{"formula": "Be₂SeS", "sg": "P4̄m2, no. 115", "case": "temperature: 300, mass of: Be, mass: 3.0", "xc": "Boltzmann equation in r²SCAN+rVV10, with Be's mass set to 3", "mean lattice thermal conductivity at 300 K by the Boltzmann equation in r2SCAN, with one element's mass changed [W/(m K)]": 116.65, "lattice thermal conductivity in its best direction at 300 K by the Boltzmann equation in r2SCAN, with one element's mass changed [W/(m K)]": 129.83, "lattice thermal conductivity in its worst direction at 300 K by the Boltzmann equation in r2SCAN, with one element's mass changed [W/(m K)]": 90.29, "ratio of the best direction's lattice thermal conductivity to the worst's at 300 K by the Boltzmann equation in r2SCAN, with one element's mass changed": 1.44, "mean lattice thermal conductivity with one isotope of each element at 300 K by the Boltzmann equation in r2SCAN, with one element's mass changed [W/(m K)]": 163.26, "mean width of the phonons, as a share of their frequency, at 300 K by the Boltzmann equation in r2SCAN, with one element's mass changed [%]": 0.27}
{"formula": "MgZr4N6", "sg": "C2/m", "case": "temperature: 300, mass of: Mg, mass: 1.0", "xc": "Boltzmann equation in r²SCAN, with Mg's mass set to 1", "mean lattice thermal conductivity at 300 K by the Boltzmann equation in r2SCAN, with one element's mass changed [W/(m K)]": 7.43, "lattice thermal conductivity in its best direction at 300 K by the Boltzmann equation in r2SCAN, with one element's mass changed [W/(m K)]": 9.41, "lattice thermal conductivity in its worst direction at 300 K by the Boltzmann equation in r2SCAN, with one element's mass changed [W/(m K)]": 5.92, "ratio of the best direction's lattice thermal conductivity to the worst's at 300 K by the Boltzmann equation in r2SCAN, with one element's mass changed": 1.59, "mean lattice thermal conductivity with one isotope of each element at 300 K by the Boltzmann equation in r2SCAN, with one element's mass changed [W/(m K)]": 7.51, "mean width of the phonons, as a share of their frequency, at 300 K by the Boltzmann equation in r2SCAN, with one element's mass changed [%]": 3.15}